crystal, symmetry, theory, bulk modulus K [GPa]
ZnCrSiO₅, No. 2, r²SCAN+U, 138
Ta2Zn3Al3, Pmmm, r²SCAN, 143